Computed values

We ran r2SCAN on gallium aluminum arsenide (GaAl2As3) (space group I-4m2) (+2% [001] uniaxial strain) and found that its a is 3.990 Å, its c lattice constant is 17.35 Å, its crystal density is 4.191 g cm⁻³, its avg. NN distance rNN is 2.462 Å, its distance from gallium to the closest atom in its first coordination shell is 2.465 Å and its d_max from Ga to its first coordination shell is 2.465 Å.

When Ag2 Si1 Te3 (space group Cmc21) is calculated with r2SCAN, the a is 13.19 Å, the cell parameter along the b axis is 7.689 Å, the c lattice constant is 7.217 Å, the crystal density is 5.687 g cm⁻³ and the avg. NN distance rNN is 2.596 Å.

When 4H-SiC (space group P63mc) (at 2.5 GPa) is calculated with r2SCAN, the a is 3.066 Å, the c lattice constant is 10.04 Å, the crystal density is 3.260 g cm⁻³, the avg. NN distance rNN is 1.877 Å, the distance from silicon to the closest atom in its first coordination shell is 1.876 Å and the d_max from Si to its first coordination shell is 1.887 Å. In the lab, SiC (4H, P63mc) at ambient pressure shows a = 3.08 Å (may contain about 1 at% Al, X-ray diffraction) and a density of 3.21 g/cm³.

We ran r2SCAN on WRh (space group Pmma) and found that its a is 4.425 Å, its cell parameter along the b axis is 2.741 Å, its c lattice constant is 4.820 Å, its crystal density is 16.29 g cm⁻³, its avg. NN distance rNN is 2.705 Å and its distance from rhodium to the closest atom in its first coordination shell is 2.705 Å.

When lithium yttrium lutetium arsenide (Li6YLuAs4) (space group C2/m) (+3% (100) biaxial strain) is calculated with HSE06, the a is 15.27 Å, the cell parameter along the b axis is 4.323 Å, the c lattice constant is 7.486 Å, the crystal density is 4.666 g cm⁻³, the avg. NN distance rNN is 2.663 Å and the distance from arsenic to the closest atom in its first coordination shell is 2.573 Å.

We ran r2SCAN on ordered Sc0.5In0.5N (space group P4/nmm) and found that its a is 3.245 Å, its c lattice constant is 9.182 Å, its crystal density is 6.448 g cm⁻³ and its avg. NN distance rNN is 2.249 Å.

When intermetallic MgLaScCd (space group F-43m) is calculated with r2SCAN, the a is 7.535 Å, the crystal density is 4.978 g cm⁻³ and the avg. NN distance rNN is 3.263 Å.

When Zn2Ge2P3As (space group C2) is calculated with r2SCAN, the a is 12.14 Å, the cell parameter along the b axis is 5.492 Å, the c lattice constant is 5.512 Å, the crystal density is 4.491 g cm⁻³, the avg. NN distance rNN is 2.352 Å and the angle between the a and c axes of the conventional cell is 116.8 °.

We ran PBEsol on Mg7 S2 Se3 Te2 (space group R3m) and found that its a is 4.231 Å, its c lattice constant is 72.98 Å, its crystal density is 3.197 g cm⁻³, its avg. NN distance rNN is 2.550 Å, its distance from magnesium to the closest atom in its first coordination shell is 2.443 Å and its d_max from Mg to its first coordination shell is 2.778 Å.

When cesium rubidium calcium chloride (CsRbCaCl4) (space group I4mm) (+2.4% (001) biaxial strain) is calculated with r2SCAN, the a is 5.481 Å, the c lattice constant is 16.75 Å, the crystal density is 2.642 g cm⁻³, the avg. NN distance rNN is 2.886 Å, the distance from rubidium to the closest atom in its first coordination shell is 3.313 Å and the d_max from Rb to its first coordination shell is 3.890 Å.

When ZrTiZnGa (space group I-4m2) is calculated with r2SCAN, the a is 4.178 Å, the c lattice constant is 7.752 Å, the crystal density is 6.731 g cm⁻³ and the avg. NN distance rNN is 2.849 Å.

When scandium titanium oxide (Sc2Ti4O11) (space group C2/m) is calculated with HSE06, the a is 14.96 Å, the cell parameter along the b axis is 3.548 Å, the c lattice constant is 9.681 Å, the crystal density is 3.817 g cm⁻³, the avg. NN distance rNN is 1.865 Å and the angle between the a and c axes of the conventional cell is 129.3 °.

We ran r2SCAN on intermetallic Ti3TaIn2 (space group P4/mmm) (at a pressure of 2.5 GPa) and found that its a is 3.294 Å, its c lattice constant is 10.03 Å, its crystal density is 8.452 g cm⁻³, its avg. NN distance rNN is 2.842 Å, its distance from tantalum to the closest atom in its first coordination shell is 2.769 Å and its d_max from Ta to its first coordination shell is 2.769 Å.

We ran r2SCAN on Al1 F6 Sb1 (space group R-3) (remark: doubtful) and found that its a is 5.178 Å.

When C1 Ge6 Si1 (space group P3m1) (-0.75% (0001) biaxial strain) is calculated with r2SCAN, the a is 3.784 Å, the c lattice constant is 12.57 Å, the crystal density is 5.067 g cm⁻³, the avg. NN distance rNN is 2.256 Å, the distance from silicon to the closest atom in its first coordination shell is 2.344 Å and the d_max from Si to its first coordination shell is 2.384 Å.

When silver tin gallium fluoride (AgSnGaF6) (space group P3) (+1.5% (0001) biaxial strain) is calculated with r2SCAN, the a is 5.676 Å, the crystal density is 5.433 g cm⁻³, the distance from silver to the closest atom in its first coordination shell is 2.506 Å and the strain component in the direction normal to (0001) is -1.245 %.